ωB97M-V//ωB97X-D3(BJ) predicts that the reactant-side complex (MoOF4 + Si(CH3)(OSiH3)3 → MoO(CH3)F3 + SiF(OSiH3)3, gas phase) (singlet; second reactant: a molecular model of a methyl; surface modeled: a low-k organosilicate) (remark: not checked against measurements) has an enthalpy at 298 K relative to the separated reactants of -60.5 kJ/mol.
ωB97M-V//ωB97X-D3(BJ) gives the reactant complex of the gas-phase protolysis MoO2Cl2 + HN(CH3)2 → MoO2(N(CH3)2)Cl + HCl (singlet) (remark: not checked against measurements) an enthalpy at 298 K relative to the separated reactants of -92.8 kJ/mol.
ωB97M-V//ωB97X-D3(BJ) predicts that the entrance-channel complex of the gas-phase SiCl4 + N2H4 → SiCl3NHNH2 + HCl protolysis (singlet) (remark: not checked against measurements) has an enthalpy at 298 K relative to the separated reactants of -25.4 kJ/mol.
ωB97M-V//ωB97X-D3(BJ) predicts that the prereaction complex for the ligand exchange ZrCl4(g) + Zn(C2H5)2(g) → Zr(C2H5)Cl3(g) + Zn(C2H5)Cl(g) (singlet) (remark: not checked against measurements) has an enthalpy at 298 K relative to the separated reactants of -26.1 kJ/mol.
ωB97M-V//ωB97X-D3(BJ) predicts that an intermediate of the gas-phase ligand exchange BCl3 + AlH3 → BHCl2 + AlH2Cl (singlet, with both the old and the new bonds) (remark: not checked against measurements) has an enthalpy at 298 K relative to the separated reactants of -97.6 kJ/mol.
PW6B95-D3(BJ)//ωB97X-D3(BJ) gives an intermediate along the protonolysis pathway MoO2Br2(g) + N2H4(g) → MoO2(NH2NH)Br(g) + HBr(g) (singlet, whose only reacting bonds are the old H-N and the new Mo-N) (remark: not checked against measurements) an enthalpy at 298 K relative to the separated reactants of 10.1 kJ/mol.
ωB97M-V//ωB97X-D3(BJ) gives the prereaction complex for the ligand exchange RhCl(CO)2(g) + Al(C2H5)3(g) → Rh(C2H5)(CO)2(g) + Al(C2H5)2Cl(g) (singlet) (remark: not checked against measurements) an enthalpy at 298 K relative to the separated reactants of -141.6 kJ/mol.
PW6B95-D3(BJ)//ωB97X-D3(BJ) gives the reactant complex of the gas-phase ligand exchange IrF6 + Al(CH3)2Cl → IrClF5 + Al(CH3)2F (quartet) (remark: not checked against measurements; strong spin-orbit coupling is left out) an enthalpy at 298 K relative to the separated reactants of -185.0 kJ/mol.
ωB97M-V//ωB97X-D3(BJ) predicts that the exit-channel complex of the gas-phase SiF4 + Al(C2H5)3 → SiF3CH2CH3 + Al(C2H5)2F ligand exchange (singlet) (remark: not checked against measurements) has an enthalpy at 298 K relative to the separated reactants of -124.5 kJ/mol.
PW6B95-D3(BJ)//ωB97X-D3(BJ) gives the reactant adduct of the vapor-phase abstraction step CoCl2 + SiH3 → CoCl + SiH3Cl (triplet) (remark: not checked against measurements) an enthalpy at 298 K relative to the separated reactants of -137.2 kJ/mol.
r2SCAN-D4//ωB97X-D3(BJ) gives an intermediate of the gas-phase ligand exchange Ir(acac)(CO)2 + SiH3N(CH3)2 → Ir(N(CH3)2)(CO)2 + SiH3OC(CH3)(CHC(CH3)(O)) (singlet, with both the old and the new bonds; acac: acetylacetonate) (remark: not checked against measurements) an enthalpy at 298 K relative to the separated reactants of 10.0 kJ/mol.
PW6B95-D3(BJ)//ωB97X-D3(BJ) predicts that the exit-channel complex of the gas-phase IrF6 + BCl3 → IrClF5 + BCl2F ligand exchange (quartet) (remark: not checked against measurements; strong spin-orbit coupling is left out) has an enthalpy at 298 K relative to the separated reactants of -115.7 kJ/mol.
PBE0-D3(BJ)//ωB97X-D3(BJ) gives the reactant complex of the gas-phase protolysis Ru(EtCp)2 + HCOOH → Ru(EtCp)(HCOO) + EtCpH (singlet; EtCpH: 1-ethylcyclopentadiene) (remark: not checked against measurements) an enthalpy at 298 K relative to the separated reactants of -32.0 kJ/mol.
PBE0-D3(BJ)//ωB97X-D3(BJ) gives the reactant complex of the gas-phase reaction Al(CH3CH(CH3)O)(CH3)2 + Si(OH)3(Si(OH)3) → Al(Si(OH)3)(CH3)2 + Si(OH)3(OCH(CH3)2) (singlet; second reactant: a molecular model of an oxygen vacancy, which is an Si-Si bond; surface modeled: silica) (remark: not checked against measurements) an enthalpy at 298 K relative to the separated reactants of -117.3 kJ/mol.
r2SCAN-D4//ωB97X-D3(BJ) gives the reactant complex of the gas-phase ligand exchange Sn(N(CH3)2)4 + AlH3 → SnH(N(CH3)2)3 + AlH2(N(CH3)2) (singlet) (remark: not checked against measurements) an enthalpy at 298 K relative to the separated reactants of -149.8 kJ/mol.
ωB97M-V//ωB97X-D3(BJ) predicts that the reactant complex of the gas-phase reaction Si(CH3)2(N(CH3)2)2 + cyclo[NHSiH2NHSiH2] → Si(CH3)2(N(CH3)2)(NHSiH2NHSiH2N(CH3)2) (singlet; second reactant: a molecular model of a silazane ring of two Si; surface modeled: silicon nitride) (remark: not checked against measurements; a structure keeps a stray imaginary mode) has an enthalpy at 298 K relative to the separated reactants of -26.6 kJ/mol.